Calculated properties

amorphous InGaZnO4, O atom (bonded to 1 In, 1 Ga and 2 Zn; 3.46 Å from the defect) at an O vacancy (charge 0; the missing O was bonded to 1 In, 1 Ga and 1 Zn; nearest metals In at 1.4 Å, Ga at 1.6 Å, Zn at 2.3 Å, Zn at 2.8 Å and Zn at 3.0 Å) by HSE06 on r2SCAN geometries (remark: such values missed their lab check; a learned potential made the glass) → ¹⁷O NMR quadrupolar coupling parameter C_Q 2.18 MHz